First-principles data

Crystal & Case & Functional & Remark & Result \\
\hline
F/SiO$_{2}$(0001) (α-quartz, F coverage 9.7 nm⁻²) & etch step (*O)SiF3 + *Si-F → *O-*Si + SiF4(g) (SiF4 leaving, with a neighbour's F; once the site has reacted with 1 HF), computational cell spanning 1.44 nm² in the surface plane & RPBE//r2SCAN+rVV10 & r2SCAN+rVV10 missed its lab check on barriers & activation barrier 2.99 eV; E(TS) − E(adsorbed products) 1.20 eV \\
Ge(100)-(2×1), with one F on each dimer atom & etch step (*Ge)2(*GeF)GeF + Br2(g) → (*Ge)2GeBrF + *GeBrF (Br2 breaking the Ge-Ge dimer bond), 1.28 nm² cell & HSE06-D3(BJ)//r2SCAN+rVV10 & r2SCAN+rVV10 missed its lab check on barriers; a lower path may exist; a state is metallic, and so sensitive to the k-mesh; its electronic state is in doubt & activation barrier relative to the adsorbed reactants 1.06 eV; relative TS energy (separated reactants = 0) 0.77 eV; reverse activation energy 3.56 eV; overall activation barrier ΔE‡ (largest uphill difference between any state and a subsequent one) 1.06 eV \\
mono-H-terminated diamond(111) (one H per top C) & etch step (*C)3CH + OH(g) → (*C)3C• + H2O(g) (OH• taking H), simulation cell with a 0.88 nm² cross-section parallel to the surface & r2SCAN+rVV10 & this method missed its lab check on barriers; no saddle was found; semilocal DFT tends to lower or remove radicals' barriers & activation energy from the initial state 0.00 eV; largest cumulative energy rise from any state to a later one on the reaction and desorption pathway 0.34 eV \\
clean monoclinic ZrO$_{2}$(001) surface & etch step CH3F(g) → CH3 (on 1 O) + F (on 2 Zr) (CH3F breaking its C-F bond), computational cell spanning 1.07 nm² in the surface plane & HSE06-D3(BJ)//r2SCAN+rVV10 & not checked against measurements; the surface is metastable, as it has a lower form & activation barrier relative to the adsorbed reactants 1.47 eV; relative TS energy (separated reactants = 0) 0.71 eV; reverse activation energy 3.39 eV \\
amorphous phase of As$_{2}$Se$_{3}$ & reaction As-As + HF → As-F + H-As of one molecule with one As-As bond, via the lowest-energy TS located among the bonds studied & r2SCAN+rVV10 & barely checked against measurements; a learned potential made the glass; probably about 0.2 eV too low, to judge by coupled cluster on molecules & energy barrier relative to the most stable pre-reaction complex at the bond 1.22 eV \\
α-AlF3(01-12) at its fivefold site & ligand transfer F* + SiHCl(CH3)2 → H* + SiFCl(CH3)2, which hands H to a top Al atom (originally bonded to 5 F), 1.92 nm² cell & HSE06-D3(BJ)//r2SCAN+rVV10 & r2SCAN+rVV10 missed its lab check on barriers; a lower path may exist & activation barrier relative to the adsorbed state 2.17 eV; transition-state energy vs. reactants at infinite separation 1.13 eV; reverse reaction barrier with the products still adsorbed 0.10 eV \\
InN (0001) surface, 2×2, In adatoms, otherwise adsorbate-free & reaction PH3(g) → PH2* + H* (dissociative adsorption; PH2 goes to the In rest atom and H to the In adatom) at an adatom and the nearest rest atom (bare In and bare In), cell cross-section 1.30 nm² parallel to the surface & r2SCAN+rVV10 & this method missed its lab check on barriers; its electronic state is in doubt; the surface has already gained unpaired spins & activation barrier relative to the adsorbed state 0.74 eV \\
Si(100)-(2×1):Cl with one Cl per dimer atom & etch step (*Si)2(*SiCl)SnCl → the surface without it + SnCl2(g) (SnCl2 leaving, with its neighbour's Cl; Sn in place of the reacting Si atom), computational cell spanning 1.18 nm² in the surface plane & RPBE//r2SCAN+rVV10 & r2SCAN+rVV10 missed its lab check on barriers; a structure isn't fully relaxed; for the first to leave a perfect terrace; the saddle may be that of another motion & activation barrier 3.34 eV; ΔE‡_rev (from an intermediate) 0.25 eV \\
amorphous Ta$_{2}$O$_{5}$ surface with 4.7 OH groups per square nanometer & reaction O-H* + O-Hf(C5H5)(NMe2)2* → (O)2Hf(C5H5)(NMe2)* + HNMe2 (later ligand exchange; following O-H* + HfCp(NMe2)3 → O-Hf(C5H5)(NMe2)2* + HNMe2; the grafted Hf is bonded to one O of the surface), calculated in a cell of 1.27 square nanometers & rev-vdW-DF2//r2SCAN+rVV10 & r2SCAN+rVV10 missed its lab check on barriers; a lower path may exist; one patch of a glass that a learned potential made; the starting surface has a lower form & energy barrier 0.05 eV; E(TS) − E(adsorbed products) 0.78 eV; overall barrier E$_{b}$ (biggest climb from any state to a downstream state, up to and including desorption) 0.98 eV \\
Ti(0001) with a terrace I density of 3.4 per nm² & etch step *TiI + *I → TiI2(g) (the Ti is an adatom, and takes I from the terrace), simulation cell with a 1.19 nm² cross-section parallel to the surface & rev-vdW-DF2//r2SCAN+rVV10 & not checked against measurements; its electronic state is in doubt; r2SCAN+rVV10's magnetism here may be an artefact; the saddle may be that of another motion & activation energy E$_{a}$ -0.06 eV \\
GaN(10$\bar{1}$0) with each surface Ga terminated by one F and each surface N by one H & etch step *Ga + *NH2 + HF(g) → *Ga-F + NH3(g) (HF turning NH2 into NH3; once the site has reacted with 1 HF), computational cell spanning 0.99 nm² in the surface plane & RPBE//r2SCAN+rVV10 & not checked against measurements; a higher saddle may lie on the way; the saddle covers only a later part of the step & activation barrier relative to the adsorbed reactants 1.21 eV; relative TS energy (separated reactants = 0) 0.98 eV \\
β-Si$_{3}$N$_{4}$(0001) slab capped with 6.0 OH/nm² and 6.0 NH/nm² & etch step (*N)2(*NH)Si(OH) + HF(g) + HF(g) → (*N)(*NH)SiF(OH) + *NH + HF(g) (HF breaking the Si-N back bond (to *N), with a second HF as the proton's relay), computational cell spanning 1.50 nm² in the surface plane & HSE06-D3(BJ)//r2SCAN+rVV10 & r2SCAN+rVV10 missed its lab check on barriers; a higher saddle may lie on the way; the saddle may be that of another motion; the surface is metastable, as it has a lower form & activation barrier relative to the adsorbed reactants 1.37 eV; relative TS energy (separated reactants = 0) 0.28 eV; E(TS) − E(adsorbed products) 0.75 eV \\
amorphous phase of Si$_{4}$O$_{5}$N$_{2}$ & reaction Si-O + HCl → Si-Cl + H-O of one molecule with one Si-O bond, via the lowest-energy TS located among the bonds studied & r2SCAN on r2SCAN+rVV10 geometries & barely checked against measurements; a learned potential made the glass; probably about 0.2 eV too low, to judge by coupled cluster on molecules & energy barrier relative to the most stable pre-reaction complex at the bond 0.53 eV \\
clean AlN(10-10) & reaction C3H8(g) → CH(CH3)2* + H* (dissociative adsorption; CH(CH3)2 goes to the Al atom and H to the N atom) at two top atoms that face each other across a trough (bare Al and bare N), 1.23 nm² cell & RPBE//r2SCAN+rVV10 & r2SCAN+rVV10 missed its lab check on barriers & energy barrier relative to the adsorbed reactants 0.73 eV; relative energy of the TS (separated reactants = 0) 0.87 eV; reverse activation energy 1.09 eV; overall ΔE‡ (greatest rise from any state to any that follows it) 0.87 eV \\
hydroxylated m-HfO$_{2}$($\bar{1}$11), OH_t = 2.3 nm⁻² and OH_br = 2.3 nm⁻² (t = terminal, br = bridging) & reaction O-SiH2(NEt2)* + H2O → O-SiH2(OH)* + HNEt2 (co-reactant's ligand exchange; following O-H* + SiH2(NEt2)2 → O-SiH2(NEt2)* + HNEt2; the grafted Si is bonded to one O of the surface), cell cross-section 1.31 nm² parallel to the surface & HSE06-D3(BJ)//r2SCAN+rVV10 & r2SCAN+rVV10 missed its lab check on barriers; a higher saddle may lie on the way; the barrier may be largely the molecule's release from another site & activation barrier relative to the adsorbed state 0.99 eV; saddle-point energy relative to the separated reactants -0.38 eV; backward barrier from an intermediate 0.42 eV; max(E$_{j}$ − E$_{i}$) over all states i and later states j of the reaction path, including the desorbed state 1.03 eV \\
otherwise clean 1 ML Ge/Si(001)-(2×1) & reaction GeH3* → GeH2* + H* (decomposition of an adsorbed fragment; the group's H moves to a surface Ge atom that is three or more bonds from its site, and its Ge atom bonds to a surface Ge atom that is two bonds from its site) at the two atoms of one dimer (Ge-GeH3 and Ge-H), cell cross-section 2.36 nm² parallel to the surface & rev-vdW-DF2//r2SCAN+rVV10 & r2SCAN+rVV10 missed its lab check on barriers; a state with two lone dangling bonds may have a lower, spin-polarized form & reaction barrier 0.86 eV; reverse activation energy 0.58 eV \\
clean Ge(001) 2×1 & reaction In (second layer) + Ge (top layer) → In (top layer) + Ge (second layer) (direct exchange between the top two layers; the two bonded atoms swap places directly, with no adatom or vacancy to help), cell cross-section 2.56 nm² parallel to the surface & rev-vdW-DF2//r2SCAN+rVV10 & not checked against measurements; the reference surface relaxed to a lower form & reaction barrier 0.48 eV \\
hydroxylated bixbyite In$_{2}$O$_{3}$(111), with 3.4 bridging OH per nm² & reaction O-H* + SiCl4 → O-SiCl3* + HCl (first ligand exchange), calculated in a cell of 1.78 square nanometers & rev-vdW-DF2//r2SCAN+rVV10 & r2SCAN+rVV10 missed its lab check on barriers; a barrierless path may exist; a higher saddle may lie on the way; the saddle covers only a later part of the step & activation barrier from the start of the path 0.04 eV; relative energy of the TS (separated reactants = 0) -1.18 eV; overall barrier E$_{b}$ (biggest climb from any state to a downstream state, up to and including desorption) 0.32 eV \\
h-BN monolayer & reaction NH3 → NH2* + H* (dissociative adsorption), calculated in a cell of 1.35 square nanometers & RPBE//r2SCAN+rVV10 & r2SCAN+rVV10 missed its lab check on barriers & energy barrier relative to the adsorbed reactants 1.93 eV; relative energy of the TS (separated reactants = 0) 2.00 eV; reverse activation energy 0.12 eV; overall ΔE‡ (greatest rise from any state to any that follows it) 2.00 eV \\
amorphous phase of Al$_{3}$O$_{3}$N & reaction Al-O + NH3 → Al-NH2 + H-O of one molecule with one Al-O bond, for a single 1.98 Å bond selected for its low transition-state energy, attacked Al coordinated by 4 O and 1 N, leaving O by 3 Al at 89° and 138° to that bond & rev-vdW-DF2 on r2SCAN+rVV10 geometries & barely checked against measurements; a learned potential made the glass; other bonds change too; probably about 0.2 eV too low, to judge by coupled cluster on molecules; the search is unsure in glasses with a metal; includes the molecule's move from another atom, where it may react more easily; the attacked bond doesn't fully break; a higher saddle may lie on the way & energy barrier relative to the most stable pre-reaction complex at the bond 0.63 eV \\
amorphous HfOF2 & ligand transfer F* + Al(CH3)3 → CH3* + AlF(CH3)2, which hands CH3 to a top Hf atom (originally bonded to 6 F), 1.39 nm² cell & RPBE//r2SCAN+rVV10 & r2SCAN+rVV10 missed its lab check on barriers; a higher saddle may lie on the way; one site of one small amorphous model; the barrier may be largely the molecule's release from another site & activation barrier relative to the adsorbed state 0.33 eV; transition-state energy vs. reactants at infinite separation 0.36 eV; reverse reaction barrier with the products still adsorbed 1.00 eV \\
hydroxylated (0001) slab of hexagonal La$_{2}$O$_{3}$ bearing 10.0 OH per square nanometer of surface & reaction O-La(C5H5)2* + H2O → O-La(C5H5)(OH)* + CpH (co-reactant's ligand exchange; following O-H* + LaCp3 → O-La(C5H5)2* + CpH; the grafted La is bonded to one O and two OH of the surface), cell cross-section 1.20 nm² parallel to the surface & ωB97M-V//r2SCAN+rVV10 & r2SCAN+rVV10 missed its lab check on barriers; the barrier may be largely the molecule's release from another site; the reference surface relaxed to a lower form; the surface rearranged as it relaxed & activation barrier relative to the adsorbed state 1.12 eV; saddle-point energy relative to the separated reactants 0.18 eV; reverse activation barrier measured from the adsorbed final state 0.56 eV; max(E$_{j}$ − E$_{i}$) over all states i and later states j of the reaction path, including the desorbed state 1.21 eV \\
W(110) with a terrace Br density of 3.5 per nm² & etch step *WBr4 + *Br → WBr5(g) (the W is an adatom, and takes Br from the terrace), simulation cell with a 1.13 nm² cross-section parallel to the surface & RPBE//r2SCAN+rVV10 & not checked against measurements; a higher saddle may lie on the way; a structure isn't fully relaxed; other bonds change too; the saddle may be that of another motion & activation energy E$_{a}$ 0.81 eV; reverse reaction barrier with the products still adsorbed 0.20 eV \\
adsorbate-free Ta(110) & reaction Cl* + H* → HCl (ligand's removal by adsorbed hydrogen; following HCl → Cl* + H*), cell cross-section 1.23 nm² parallel to the surface & rev-vdW-DF2//r2SCAN+rVV10 & not checked against measurements; no saddle was found & reaction barrier 3.46 eV \\